First-principles data

We ran r2SCAN+rVV10 on butylsilane adsorbed on clean copper (111) surface (simulation cell cross-section 0.88 nm²) and found that its shortest distance from the molecule's Si to the surface's Cu is 2.36 Å, its shortest distance from the molecule's H to the surface's Cu is 1.60 Å, its maximum Si-H bond elongation upon adsorption is 14 % and its sum of the Bader net atomic charges over the adsorbed molecule is -0.08 e.